Simulation summary

Compound; Space group; System; Functional; Result
monoclinic VMoSi3Ge; Cm, monoclinic; +3% biaxial strain parallel to (100); LDA; "density of states within about 0.2 eV of the Fermi energy 0.363 states/eV per atom; strain energy 29.62 meV per atom; average of the two in-plane principal stresses (tension taken as positive) 11.46 GPa"
RaAg2Cl6; Immm; -; r²SCAN; "density of states within about 0.2 eV of the Fermi energy 0.324 states/eV per atom; polycrystalline shear modulus in the Voigt-Reuss-Hill approximation 9.53 GPa; Young's modulus (Voigt–Reuss–Hill average) 26.13 GPa; Poisson's ratio ν_H in the Hill approximation 0.371; polycrystalline longitudinal sound velocity 3.258 km/s; v_t (polycrystal) 1.477 km/s"
trigonal ordered Sn0.125Si0.875; P3m1, trigonal; +3.6% biaxial strain parallel to (0001); r²SCAN; "density of states within about 0.2 eV of the Fermi energy 0.036 states/eV per atom; strain energy 33.80 meV per atom; average of the two in-plane principal stresses (tension taken as positive) 6.482 GPa"
TaNb2; Cmcm; -; PBEsol+SOC; density of states within about 0.2 eV of the Fermi energy 1.510 states/eV per atom
hexagonal Sc2Sn; P63/mmc, hexagonal; lattice parameters set to Ti2Sn values; optB88-vdW; density of states within about 0.2 eV of the Fermi energy 1.290 states/eV per atom
monoclinic ordered Si0.5Ge0.375Sn0.125; Cm, monoclinic; -; v2-sregTM; density of states within about 0.2 eV of the Fermi energy 0.022 states/eV per atom
tetragonal La3Ga2; I4/mmm, tetragonal; -; r²SCAN+SOC; density of states within about 0.2 eV of the Fermi energy 1.081 states/eV per atom
orthorhombic TaW3Ni2; Fmm2, orthorhombic; -; r²SCAN; density of states within about 0.2 eV of the Fermi energy 0.797 states/eV per atom